Sr3Zn2Sn4 (C2/m, monoclinic) by PET-MAD-S 1.6 (machine-learned potential) => minimum optical phonon frequency ω_min at the Γ point (imaginary modes negative) 32.15 cm-1
scandium sesquiselenide (Sc2Se3) (P21/m, monoclinic) by DFT-PBEsol => minimum optical phonon frequency ω_min at the Γ point (imaginary modes negative) 63.99 cm-1